Relaxed structures from a DFT study of GaAlAs2 (P-4m2) with Se on 1.56% of the As sites (3.4×10²⁰ cm⁻³); ordered alloy, periodic array of neutral dopants, at the undoped r2SCAN lattice

They can include metastable forms, forms that only their symmetry keeps from distorting, and reference structures, such as a clean host or a free molecule. Many lattices were held, and may come from another functional.

A doped cell (32 Al, 63 As, 32 Ga and 1 Se atoms), relaxed in r2SCAN on the undoped crystal's lattice:
128
Lattice="8.0284 8.0284 11.3381 8.0284 -8.0284 -11.3381 -8.0284 8.0284 -11.3381" pbc="T T T"
As 1.997 -0.007 -18.428
Ga 0 -0.001 -16.99
Ga 0 4.015 -16.99
As 4.013 -2.008 -15.585
As 0 2.007 -15.576
As 4.012 2.007 -15.585
Al 2.009 -2.005 -14.17
Al 2.01 2.007 -14.169
Al -2.009 6.019 -14.17
Al 2.009 6.019 -14.17
As 6.002 -4.017 -12.77
As 2.007 0.001 -12.76
As 6.02 0.001 -12.761
As -2.007 4.014 -12.76
As 2.007 4.014 -12.76
As 6.02 4.013 -12.761
Ga 0 0.001 -11.337
Ga 4.013 0.005 -11.34
Ga 0 4.013 -11.337
Ga 4.013 4.009 -11.34
Ga -4.001 8.017 -11.334
Ga 0 8.027 -11.335
Ga 4.001 8.017 -11.334
Se 8.028 -6.021 -9.914
As 4.01 -2.002 -9.914
As 8.028 -1.986 -9.895
As 0 2.007 -9.915
As 4.014 2.007 -9.913
As 8.028 2.007 -9.909
As -4.01 6.016 -9.914
As 0 6.021 -9.916
As 4.01 6.016 -9.914
As 8.028 6 -9.895
Al 6.008 -2 -8.501
Al -2.006 2.007 -8.505
Al 2.006 2.007 -8.505
Al 6.019 2.007 -8.503
Al -6.008 6.014 -8.501
Al -2.002 6.02 -8.502
Al 2.002 6.02 -8.502
Al 6.008 6.014 -8.501
Al -5.98 10.035 -8.46
Al -2.009 10.036 -8.5
Al 2.009 10.036 -8.5
Al 5.98 10.035 -8.46
As 6.031 -4.007 -7.09
As 10.026 -4.007 -7.09
As 2.008 0.001 -7.094
As 6.021 0.002 -7.089
As 10.036 0.002 -7.089
As -2.008 4.013 -7.094
As 2.008 4.013 -7.094
As 6.021 4.012 -7.089
As 10.036 4.012 -7.089
As -2.008 8.028 -7.095
As 2.008 8.028 -7.095
As 6.031 8.022 -7.09
Ga 4.011 0 -5.67
Ga 8.028 0 -5.669
Ga -4.011 4.014 -5.67
Ga 0 4.017 -5.677
Ga 4.011 4.014 -5.67
Ga 8.028 4.014 -5.669
Ga -4.009 8.031 -5.668
Ga 0 8.031 -5.671
Ga 4.009 8.031 -5.668
Ga -4.009 12.04 -5.668
Ga 4.009 12.04 -5.668
As 0 2.007 -4.255
As 0 6.021 -4.25
As 4.015 -2.006 -4.247
As 8.028 -2.002 -4.24
As 12.041 -2.006 -4.247
As 4.016 2.007 -4.246
As 8.028 2.007 -4.245
As 12.041 2.007 -4.246
As 4.015 6.021 -4.247
As 8.028 6.016 -4.24
As 0 10.035 -4.247
As 4.016 10.035 -4.247
Al -2.004 2.007 -2.851
Al 2.004 2.007 -2.851
Al 6.021 2.007 -2.834
Al 10.036 2.007 -2.834
Al -2.006 6.032 -2.842
Al 2.006 6.032 -2.842
Al 6.019 6.024 -2.832
Al -2.007 10.035 -2.838
Al 2.007 10.035 -2.838
Al 6.018 10.035 -2.83
Al -2.006 14.039 -2.842
Al 2.006 14.039 -2.842
As 2.026 0.003 -1.432
As 6.025 0 -1.425
As 10.032 0 -1.425
As 14.03 0.003 -1.432
As 2.026 4.011 -1.432
As 6.025 4.014 -1.425
As 10.032 4.014 -1.425
As 2.009 8.03 -1.423
As 6.022 8.029 -1.422
As 2.009 12.041 -1.423
Ga 0 4.137 -0.075
Ga 0 15.934 -0.075
Ga 4.028 4.025 0.004
Ga 8.028 4.015 0.003
Ga 12.029 4.025 0.004
Ga 0 8.041 -0.006
Ga 4.016 8.033 -0.002
Ga 0 12.03 -0.006
Ga 4.016 12.038 -0.002
As 4.005 2.007 1.415
As 8.028 2.007 1.424
As 12.052 2.007 1.415
As 4.019 6.027 1.424
As 8.028 6.022 1.422
As 4.015 10.035 1.425
Al 2.02 6.029 2.837
Al 6.026 6.023 2.836
Al 10.031 6.023 2.836
Al 2.009 10.035 2.835
As 6.021 4.014 4.243
As 10.036 4.014 4.243
As 6.021 8.029 4.244
Ga 8.028 4.012 5.667
Ga 4.017 8.029 5.669
Ga 8.028 8.025 5.661
As 8.028 6.022 7.088
